First-principles data

According to rev-vdW-DF2, CH3CNC/Ru(0001) has a nearest-neighbour C_ads–Ru_surf distance of 1.99 Å, a nearest-neighbour N_ads–Ru_surf distance of 2.21 Å, a largest C-N bond length inside the adsorbate of 1.39 Å, a C–C bond distance in the adsorbate of 1.51 Å and a largest C-H bond length inside the adsorbate of 1.12 Å.